DFT results

Q: What does MACE-MPA-0 (machine-learned potential) give for AgCuNiSn (P21/m) (remark: without LO-TO splitting)?
A: The highest phonon wavenumber at q = 0 (without LO–TO splitting) is 192 1/cm.

Task: estimate the PBEsol result for Zn2HfMg (Fm-3m, No. 225) (remark: without LO-TO splitting).
Answer: highest phonon wavenumber at q = 0 (without LO–TO splitting) 256 1/cm

Q: What does MEAM (force field) give for PdCo5 (P-3m1, No. 164) (remark: without LO-TO splitting)?
A: The highest phonon wavenumber at q = 0 (without LO–TO splitting) is 314 1/cm.

Q: What does SevenNet-0 (machine-learned potential) give for AlMg3Sr4 (P4/mmm, No. 123) (remark: without LO-TO splitting)?
A: The highest phonon wavenumber at q = 0 (without LO–TO splitting) is 146 1/cm.

Task: estimate the SevenNet-0 (machine-learned potential) result for Sc3CuAl2 (P4/mmm) (remark: without LO-TO splitting).
Answer: highest phonon wavenumber at q = 0 (without LO–TO splitting) 232 1/cm

Q: What does PBEsol give for NbTa2O6 (P4_2/mnm, No. 136) (remark: without LO-TO splitting)?
A: The highest phonon wavenumber at q = 0 (without LO–TO splitting) is 785 1/cm.

Q: What does MACE-MPA-0 (machine-learned potential) give for W4VTa (P4/mmm, No. 123) (remark: without LO-TO splitting)?
A: The highest phonon wavenumber at q = 0 (without LO–TO splitting) is 273 1/cm.

Task: estimate the PBEsol result for strontium pyrovanadate (Sr2V2O7) (C2/m, No. 12) (remark: without LO-TO splitting).
Answer: highest phonon wavenumber at q = 0 (without LO–TO splitting) 909 1/cm